{"formula": "P3W2", "sg": "No. 187", "xc": "r2SCAN+SOC", "density of states N(E) averaged over approximately E_F ± 0.2 eV [states/eV per atom]": 0.223}
{"formula": "Al2As5BGaIn", "sg": "No. 8", "xc": "PBE0", "atomic volume [Å3/atom]": 21.7}
{"formula": "CHf3N3Zr", "sg": "No. 25", "xc": "DFT-PBEsol", "bulk modulus B_0 [GPa]": 271}
{"formula": "FO2Pd", "sg": "No. 20", "xc": "DFT-r2SCAN", "atomic volume [Å3/atom]": 11.5}
{"formula": "BaO6W2", "sg": "No. 12", "xc": "DFT-HSE06", "calculated E_g^dir [eV]": 2.596}
{"formula": "AlF6NaTl2", "sg": "No. 225", "xc": "BLYP", "electron band mass [m_0]": 0.51}
{"formula": "CdAs2", "sg": "I4122", "case": "-3% biaxial strain in the (110) plane", "xc": "optPBE-vdW", "atomic volume [Å3/atom]": 25.6}
{"formula": "CdCu2Se3SnTe", "sg": "No. 8", "xc": "BEEF-vdW", "formation energy from the elements [eV atom⁻¹]": -0.33}